Calculated properties

Task: estimate the LDA result for the (100) facet of triclinic Ag₇Cu₂ (space group P1̄, triclinic) (9.3 Å thick) (remark: doubtful: it includes the strain energy of another functional's geometry).
Answer: surface formation energy 1.64 J/m²